DFT (r2SCAN) gives WRhIr2 (Ama2) an optical reflectivity R at 450 nm of 61 %, an optical reflectivity R at 550 nm of 61 %, an optical reflectivity R at 633 nm of 58 % and an optical reflectivity R at 650 nm of 58 %.
DFT (r2SCAN) predicts that Sr<sub>2</sub>PdCu<sub>3</sub>Ga<sub>4</sub> (P-4m2, #115) has an optical reflectivity R at 450 nm of 64 %, an optical reflectivity R at 550 nm of 74 %, an optical reflectivity R at 633 nm of 77 % and an optical reflectivity R at 650 nm of 77 %.
DFT (r2SCAN) predicts that ScAu6Zn8 (R-3) has an optical reflectivity R at 450 nm of 64 %, an optical reflectivity R at 550 nm of 59 %, an optical reflectivity R at 633 nm of 56 % and an optical reflectivity R at 650 nm of 56 %.
r²SCAN+rVV10 gives Y<sub>2</sub>PtTe (R-3m, #166) an optical reflectivity R at 450 nm of 30 %, an optical reflectivity R at 550 nm of 21 %, an optical reflectivity R at 633 nm of 37 % and an optical reflectivity R at 650 nm of 40 %.
DFT (r2SCAN) predicts that RuPt<sub>5</sub> (P4/mmm, #123) has an optical reflectivity R at 450 nm of 72 %, an optical reflectivity R at 550 nm of 77 %, an optical reflectivity R at 633 nm of 78 % and an optical reflectivity R at 650 nm of 79 %.
DFT (r2SCAN) gives Ni4TbP2 (P42/mnm) an optical reflectivity R at 450 nm of 39 %, an optical reflectivity R at 550 nm of 48 %, an optical reflectivity R at 633 nm of 53 % and an optical reflectivity R at 650 nm of 54 %.
DFT (r2SCAN) predicts that IrZnGa<sub>2</sub> (Cmcm, #63) has an optical reflectivity R at 450 nm of 42 %, an optical reflectivity R at 550 nm of 47 %, an optical reflectivity R at 633 nm of 54 % and an optical reflectivity R at 650 nm of 55 %.
DFT (r2SCAN) gives Mn<sub>2</sub>Pd<sub>8</sub>S (P4/mmm, #123) an optical reflectivity R at 450 nm of 58 %, an optical reflectivity R at 550 nm of 56 %, an optical reflectivity R at 633 nm of 56 % and an optical reflectivity R at 650 nm of 56 %.